Task: estimate the BEEF-vdW result for Bi6O3GeS5 (space group Cm) (far pair).
Answer: highest spin moment of any atom 0.491 μB

Task: estimate the r²SCAN+rVV10+SOC result for neutral hydrogen in an interstitial position in Pb8SSe3Te4 (space group R-3m) (32-atom cell, μ_i = μ_i(pure element)) (remark: doubtful: it includes the strain energy of another functional's geometry).
Answer: defect formation enthalpy ΔH_f 0.68 eV

Task: estimate the HSE result for a (11-20) slab of CoNi2Cu (space group R-3m) (d_slab = 3.7 Å) (remark: doubtful: the run may have ended in a false, metastable or unconverged electronic or spin state).
Answer: near-Fermi-level density of states (DOS, window half-width ≈ 0.2 eV) 0.253 states/eV per atom, spin polarisation near the Fermi level -3.74 % and highest spin moment of any atom 2.154 μB

Q: What does HSE give for Sc5Ir4Pd (space group P4/mmm) (remark: doubtful)?
A: The near-Fermi-level density of states (DOS, window half-width ≈ 0.2 eV) is 0.194 states/eV per atom.

Q: What does r²SCAN+rVV10 give for Au3Sn2Bi2 (space group C2/m) (remark: doubtful: it includes the strain energy of another functional's geometry)?
A: The enthalpy of formation is -0.05 eV per atom.

Task: estimate the r²SCAN result for Li substituting for Ga (site 1 of 2) in MgGa3 (space group I4/mmm) (6.67% Li).
Answer: a-axis length 4.113 angstrom, cell length c 8.376 angstrom, mean distance between the dopant and its 12 nearest neighbours 2.912 angstrom and volume change per atom -0.666 %

Task: estimate the r²SCAN result for Co2TiSnO6 (space group R3).
Answer: ρ 5.847 g/cm³, mean nearest-neighbor separation 1.973 angstrom, a-axis length 5.185 angstrom, cell length c 13.92 angstrom, average bond length from Ti to its 6 closest atoms 1.996 angstrom and average bond length from Sn to its 6 closest atoms 2.083 angstrom

Q: What does r²SCAN+SOC give for a (110) slab of MgPtCuIn (space group F-43m) (d_slab = 11.2 Å)?
A: The surface energy is 1.02 J m⁻².

Q: What does DD-r²SCANH give for a neutral oxygen vacancy defect in Rb5AuO2Po (space group P4/mmm) (36-atom simulation cell)?
A: The computed widest DOS gap near the Fermi level E_F is 2.202 eV and the computed electronic gap between occupied and empty levels is 2.202 eV.

Task: estimate the DD-RSH-CAM result for Se substituting for I in Cu2HgBr3I (space group P1) (1 in 5) (remark: doubtful).
Answer: computed widest DOS gap near the Fermi level E_F 2.292 eV and computed electronic gap between occupied and empty levels 2.292 eV

Q: What does HSE give for gold replacing nickel in TiNiAg (space group I4mm) (1-in-9 replacement)?
A: The ΔE_sub is 0.13 eV.

Q: What does GGA-PBEsol give for a (11-20) slab of SrMnF6 (space group R-3m) (d_slab = 10.7 Å)?
A: The highest spin moment of any atom is 2.475 μB.

Task: estimate the r²SCAN result for a neutral Ar interstitial in Ti3N (space group P6322) (24-atom cell, N-rich).
Answer: defect formation enthalpy ΔH_f 6.48 eV

Task: estimate the r²SCAN result for germanium replacing chromium in A15 Cr3Si (1-in-24 replacement).
Answer: near-Fermi-level density of states (DOS, window half-width ≈ 0.4 eV) 0.681 states/eV per atom

Task: estimate the r²SCAN result for orthorhombic MgGeN2.
Answer: volume 11.7 Å^3/atom

Task: estimate the r²SCAN result for a (001) slab of VB (space group Pnma) (d_slab = 4.3 Å).
Answer: near-Fermi-level density of states (DOS, window half-width ≈ 0.2 eV) 0.702 states/eV per atom